First-principles data

crystal	symmetry	functional	mixing enthalpy with respect to Immm CaPb$_{2}$Te$_{3}$ and Immm CaSn$_{2}$Te$_{3}$ [meV per atom]
CaSnPbTe3	Imm2	r2SCAN	1.907